Computed values

Compound; System; Functional; Remark; Shortest Zn–F bond [Å]; Maximum bond distance r_max(Zn–F) [Å]; Zn–O bond length [Å]; Surface–adsorbate Zn–Cl bond length [Å]
ZnO(10-10) (wurtzite), fluorinated, 11.9 F per square nanometre; "surface Zn atom (bonded to 3 F and O, and to Cl of the adsorbate; 1.3 Å below the adsorbate-free surface's top heavy atom) beside reacted AlMe2Cl (split into C2H6Al (on F, O and Zn) and Cl (on Zn)), surface coverage 0.75 nm⁻²"; r2SCAN+rVV10; "the surface is metastable, as it has a lower form; other products may be lower"; 1.94; 2.10; 2.03; 2.29